First-principles data

[RPBE//rev-vdW-DF2] *SiH3SiH2SiH2 → *SiH2SiH2 + *SiH3 on the Si-terminated (110) facet of Mo3Si (remark: not checked against measurements; an adsorbate has partly split): energy of reaction with all species adsorbed separately = -0.88 eV
[r2SCAN] amorphous indium gallium zinc oxide with an atomic ratio of In:Ga:Zn = 10:1:1, O atom (bonded to 3 In; 4.00 Å from the defect) at an O vacancy (charge 0; the missing O was bonded to 2 In and 1 Ga; nearest metals Ga at 1.8 Å, In at 2.1 Å, In at 2.6 Å, In at 3.1 Å and In at 3.2 Å) (remark: such values missed their lab check; a learned potential made the glass; it may ionize in a larger cell; the sign means little, as η is near 1): ¹⁷O QCC (C_Q) = 2.85 MHz, EFG asymmetry parameter η = 0.90
[ωB97M-V//ωB97X-D3(BJ)] the gas-phase dissociation Fe(CO)4(PH3) → Fe(CO)3(PH3) + CO (remark: not checked against measurements; the double hybrid and the other functionals disagree; a ground state's spin is unsure): dissociation energy at 0 K = 1.24 eV
[r2SCAN+rVV10//rev-vdW-DF2] CH3C(O)O* dissociation to CH3CO* + O* at the (111) surface of rhodium (remark: the same calculation in rev-vdW-DF2 missed its lab check; the slab's lower magnetic state isn't used): activation energy from the adsorbed reactant = 1.10 eV
[PBE0-D3(BJ)//ωB97X-D3(BJ)] the gas-phase dissociative electron attachment e⁻ + WMe → W⁻ + CH3 (remark: not checked against measurements): thermochemical onset at 0 K = 1.89 eV
[harmonic transition-state theory on RPBE//rev-vdW-DF2] the reaction acac* + N2H4* → Hacac* + NH2NH* on Cu(111), Hacac: acetylacetone (enol), acac: acetylacetonate: log10 of the reverse reaction rate per site in s⁻¹ at unit coverages and 300 °C = 9.5
[r2SCAN+rVV10//rev-vdW-DF2] Ni(111) with adsorbed BH3 (remark: the same calculation in rev-vdW-DF2 missed its lab check): ΔE_ads (negative for stable adsorption) = -2.55 eV
[rev-vdW-DF2//r2SCAN+rVV10] initially bare cubic TaN(100), after replacing 2.6 N per nm² by O, reaction N(surface) + H2O(g) + 1/2 H2(g) → O(surface) + NH3(g), 0.77 nm² cell (remark: not checked against measurements; a rebuilt layer, which a real surface needn't reach; r2SCAN+rVV10's magnetism here may be an artefact; the starting surface has a lower form): mean energy of reaction for building up this coverage from zero = -0.97 eV, average reaction energy from 1.3 per nm² to this coverage = -1.09 eV
[HSE06 on r2SCAN geometries] non-crystalline Ga-Zn oxide of metal composition Ga:Zn = 1:2, O atom (bonded to 1 Ga and 3 Zn; 3.27 Å from the defect) at interstitial H (charge +1; as a hydroxyl; nearest metals Zn at 2.5 Å, Zn at 2.5 Å, Zn at 2.5 Å, Zn at 2.9 Å and Ga at 2.9 Å) (remark: such values missed their lab check; a learned potential made the glass): ¹⁷O QCC (C_Q) = -2.46 MHz
[RPBE//rev-vdW-DF2] the reaction Rh(Me-amd)(CO)* → Rh(Me-amd)* + CO* on Si-terminated MnP-type RhSi(011) (axes b < a < c), Me-amd: N,N'-dimethylacetamidinate: activation energy from the adsorbed reactant = 1.18 eV
[CCSD(T)//ωB97X-D3(BJ)] gas-phase dissociative electron attachment e⁻ + RuMe → Ru⁻ + CH3 (remark: not checked against measurements; an atom's spin-orbit lowering may be too small): thermochemical onset at 0 K = 1.20 eV
[HSE06 on r2SCAN geometries] low-density a-InGaZnO4 model with ρ = 5.53 g·cm⁻³, Zn atom (bonded to 5 O at 1.95 to 2.19 Å), defect-free, melt-quenched sample 2 (remark: such values missed their lab check; a learned potential made the glass): ⁶⁷Zn quadrupole coupling constant (C_Q) = -20.3 MHz